HSE06 on r²SCAN geometries predicts that an In atom (with a share of the trapped electrons; neighbours O at 2.10, 2.10, 2.20, 2.29 and 2.42 Å; nearest metal Ga at 3.16 Å; 2.12 Å from the defect) at an O vacancy (charge 0; the missing O was bonded to 1 In, 1 Ga and 1 Zn; nearest metals Ga at 1.8 Å, In at 2.1 Å, Zn at 2.4 Å, Ga at 2.8 Å and Ga at 3.2 Å) in amorphous-phase InGaZnO4 (remark: such values missed their lab check, which had only other elements; a learned potential made the glass; it may ionize in a larger cell; the sign means little, as η is near 1) has a nuclear quadrupole interaction constant C_Q(¹¹⁵In) of -264 MHz and an EFG tensor asymmetry of 0.90.